Simulation summary

| crystal | space group | system | functional | result |
|---|---|---|---|---|
| HfNi12In2Ga13 intermetallic | #119 | - | r2SCAN+rVV10 | density 8.70 g/cm³; energy above competing phases 98 meV/atom; cohesive energy 4.28 eV/atom; states at Fermi level 0.40 per eV per atom |
| orthorhombic InO3Sm | - | - | r2SCAN | volume 13.4 Å³/atom |
| BaFe2Ga2O12Sr5 | #38 | - | r2SCAN+U | formation energy -2.60 eV/atom |
| Ca4SSe4Sn | #12 | (001) facet | r2SCAN | ionization energy 4.95 eV |
| barium lead hafnium oxide BaPbHf2O6 | #146 | (01-15) facet | r2SCAN | surface energy 1.26 J/m2 |
| Zr3Si2AsS3 | Pmmn | - | r2SCAN | calculated band gap 0.00 eV |
| radium oxide | #216 | - | r2SCAN+rVV10 | formation energy -2.49 eV/atom |
| Cu6Ga2Al intermetallic | #189 | (11-20) facet | PBEsol | surface energy 1.31 J/m2 |